Calculated properties

compound & symmetry & case & functional & remark & result \\
\hline
TiTaN2 & I41/amd & Al migration by the interstitial mechanism, an ordered alloy & PBEsol on r²SCAN geometries & not checked against measurements & activation energy for migration in the [100] direction 0.88 eV; migration energy for three-dimensional diffusion 0.90 eV; transition-state solution energy of Al, highest saddle, vs. elemental bulk Al 9.17 eV \\
Ta2C & P-3m1 & Ni migration by the interstitial mechanism & r2SCAN & not checked against measurements & activation energy for migration within the (001) plane 2.67 eV; upper bound on the migration barrier for three-dimensional diffusion 4.03 eV; transition-state solution energy of Ni, highest saddle, vs. elemental bulk Ni 6.32 eV \\